Simulation summary

formula	method	remark	result
single Cu adatom at a B-type step on Cu(111) with 50% Mg in the edge row, at every other site	transition-state theory on r²SCAN+rVV10	this method missed its lab check on barriers; the adatom is metastable, as it's lower once it enters or rearranges the surface; the added element's arrangement is assumed; the prefactor is assumed, and may be tenfold off	rate per path of descending the step by exchange (25 °C) 2e+09 s⁻¹; rate per path of descending the step by exchange (100 °C) 8e+09 s⁻¹; rate per path of descending the step by exchange (250 °C) 3.9e+10 s⁻¹; rate per path of descending the step by exchange (400 °C) 9.4e+10 s⁻¹
single Rh adatom at a B-type step on Rh(111) with 50% Zn in the edge row, at every other site	transition-state theory on RPBE with PBEsol's prefactor	the same calculation in r2SCAN+rVV10 missed its lab check on barriers; the adatom is metastable, as it's lower once it enters or rearranges the surface; the added element's arrangement is assumed; the prefactor is assumed, and may be tenfold off	rate per path of descending the step by exchange (25 °C) 3.2e+07 s⁻¹; rate per path of descending the step by exchange (100 °C) 3e+08 s⁻¹; rate per path of descending the step by exchange (250 °C) 3.9e+09 s⁻¹; rate per path of descending the step by exchange (400 °C) 1.6e+10 s⁻¹
a single Mo adatom at a close-packed step, with Ti in every second site of its edge, of Mo(110)	transition-state theory on r²SCAN+rVV10 with PBEsol's prefactor	this method missed its lab check on barriers; the adatom is metastable, as it's lower once it enters or rearranges the surface; the program warned about an electronic state; the slab's magnetism may be an artefact; the added element's arrangement is assumed; the prefactor is assumed, and may be tenfold off	rate per path of descending the step by exchange (25 °C) 2.1 s⁻¹; rate per path of descending the step by exchange (100 °C) 530 s⁻¹; rate per path of descending the step by exchange (250 °C) 300000 s⁻¹; rate per path of descending the step by exchange (400 °C) 1e+07 s⁻¹
single Ir adatom at an A-type step on Ir(111) with Si in every other edge site	transition-state theory on PBEsol with r²SCAN+rVV10's prefactor	the same calculation in r2SCAN+rVV10 missed its lab check on barriers; the added element's arrangement is assumed; the prefactor is assumed, and may be tenfold off; only a scale, as the barrier is under 3 kT	rate per path of descending the step by exchange (25 °C) 7e+11 s⁻¹; rate per path of descending the step by exchange (100 °C) 9.4e+11 s⁻¹; rate per path of descending the step by exchange (250 °C) 1.3e+12 s⁻¹; rate per path of descending the step by exchange (400 °C) 1.6e+12 s⁻¹
single Cu adatom at an A step (with a square microfacet) of fcc Co(111)	transition-state theory on r²SCAN+rVV10 with RPBE's prefactor	this method missed its lab check on barriers; the prefactor is assumed, and may be tenfold off	rate per path of descending the step by exchange (25 °C) 15000 s⁻¹; rate per path of descending the step by exchange (100 °C) 610000 s⁻¹; rate per path of descending the step by exchange (250 °C) 4.2e+07 s⁻¹; rate per path of descending the step by exchange (400 °C) 4.4e+08 s⁻¹
lone Ru adatom at an A-type step edge on the Ru(0001) surface	transition-state theory on PBEsol	the same calculation in r2SCAN+rVV10 missed its lab check on barriers; the prefactor is assumed, and may be tenfold off	rate per path of descending the step by exchange (25 °C) 300 s⁻¹; rate per path of descending the step by exchange (100 °C) 31000 s⁻¹; rate per path of descending the step by exchange (250 °C) 6.4e+06 s⁻¹; rate per path of descending the step by exchange (400 °C) 1.2e+08 s⁻¹
single Rh adatom at a close-packed step of Ta(110)	transition-state theory on r²SCAN+rVV10 with PBEsol's prefactor	this method missed its lab check on barriers; the program warned about an electronic state; the slab's magnetism may be an artefact; the prefactor is assumed, and may be tenfold off	rate per path of descending the step by exchange (25 °C) 0.00072 s⁻¹; rate per path of descending the step by exchange (100 °C) 0.87 s⁻¹; rate per path of descending the step by exchange (250 °C) 2800 s⁻¹; rate per path of descending the step by exchange (400 °C) 250000 s⁻¹
isolated Al adatom on Pt(111) at an A step (square microfacet)	transition-state theory on RPBE with PBEsol's prefactor	the same calculation in r2SCAN+rVV10 missed its lab check on barriers; the prefactor is assumed, and may be tenfold off	rate per path of descending the step by exchange (25 °C) 7.2e+09 s⁻¹; rate per path of descending the step by exchange (100 °C) 2.6e+10 s⁻¹; rate per path of descending the step by exchange (250 °C) 1.1e+11 s⁻¹
a single Ag adatom at an A step (with a square microfacet) of Ag(111)	transition-state theory on RPBE with r²SCAN+rVV10's prefactor	the same calculation in r2SCAN+rVV10 missed its lab check on barriers; the prefactor is assumed, and may be tenfold off	rate per path of descending the step by exchange (25 °C) 8.1e+06 s⁻¹; rate per path of descending the step by exchange (100 °C) 9e+07 s⁻¹; rate per path of descending the step by exchange (250 °C) 1.4e+09 s⁻¹; rate per path of descending the step by exchange (400 °C) 6.4e+09 s⁻¹
isolated Co adatom on Ni(111) at an A step (square microfacet)	transition-state theory on r²SCAN+rVV10 with RPBE's prefactor	this method missed its lab check on barriers; the prefactor is assumed, and may be tenfold off	rate per path of descending the step by exchange (25 °C) 520000 s⁻¹; rate per path of descending the step by exchange (100 °C) 1.1e+07 s⁻¹; rate per path of descending the step by exchange (250 °C) 3.8e+08 s⁻¹; rate per path of descending the step by exchange (400 °C) 2.7e+09 s⁻¹
isolated Cu adatom on Al(111) at an A step (square microfacet)	transition-state theory on RPBE with r²SCAN+rVV10's prefactor	the same calculation in r2SCAN+rVV10 missed its lab check on barriers; the prefactor is assumed, and may be tenfold off; only a scale, as the barrier is under 3 kT	rate per path of descending the step by exchange (25 °C) 1.6e+12 s⁻¹; rate per path of descending the step by exchange (100 °C) 1.8e+12 s⁻¹; rate per path of descending the step by exchange (250 °C) 2e+12 s⁻¹; rate per path of descending the step by exchange (400 °C) 2.1e+12 s⁻¹